According to r2SCAN, the (001) surface of VFe2Pd6 (Fmmm) (11.5 Å film) (remark: doubtful) has a density of states within about 0.2 eV of the Fermi level of 0.768 states/eV per atom, a spin polarisation near the Fermi level of -54.27 % and a largest spin moment on one atom of 3.416 μB. According to HISS+SOC, GaSnBi (I4mm, no. 107) has a density of states within about 0.2 eV of the Fermi level of 0.487 states/eV per atom and a mean Fermi velocity of 10.28 10⁵ m/s. According to r2SCAN-L, MgPtNiAl(110) surface (F-43m, no. 216) (slab thickness = 12.8 Å) has a density of states within about 0.2 eV of the Fermi level of 0.514 states/eV per atom. At the HSE06 level, MoRh2Co(100) surface (I4/mmm, no. 139) (slab thickness = 5.6 Å) shows a density of states within about 0.2 eV of the Fermi level of 0.589 states/eV per atom, a spin polarisation near the Fermi level of -5.01 % and a largest spin moment on one atom of 2.368 μB.